bismuthinite (Bi₂S₃), -2% [001] uniaxial strain | HSE06+D3(BJ) | calculated VBM–CBM gap: 1.97 eV [measured: unstrained Bi2S3 (orthorhombic, Pnma): band gap 1.3 eV]